crystal, space group, theory, remark, formation energy [eV/atom]
tantalum titanium carbide (TaTiC2), Pmmn, r2SCAN, -, -1.0
gamma-Rh2SrAs2, -, OFR2, -, -0.8
CuGePSe, R3m, PBEsol, -, -0.2
Nb3FeRh2 intermetallic, P4/mmm, HSE06, doubtful, -0.3
strontium calcium oxide (SrCaO2), Pnma, r2SCAN+D3(BJ)-ATM, -, -3.0
ZnNbCu4 intermetallic, F-43m, vdW-DF-cx, -, 0.1
zirconium tin oxide (Zr6Sn2O), Fm-3m, r2SCAN+rVV10, -, -1.0
lithium cobalt gallium selenide (LiCo2GaSe4), I-42m, PBEsol, -, -0.4